Simulation summary

formula & symmetry & case & method & remark & specific surface energy [J/m^2] \\
\hline
Ca$_2$Ni(001) slab & Cmcm & 9.9 Å thick film & DFT-HSE06 & doubtful: it includes the strain energy of another functional's geometry & 0.63 \\
ZrNbGa & P4/nmm & (100) surface, 9.6 Å film & SevenNet-l3i5 (machine-learned potential) & - & 1.69 \\
Ti$_3$Mo$_2$(0001) slab & R-3m & 18.3 Å thick film & WC & doubtful: it includes the strain energy of another functional's geometry & 2.58 \\
CoAu$_5$In$_4$(010) slab & Cm & 6.6 Å thick film & DFT-PBEsol & doubtful & 0.95 \\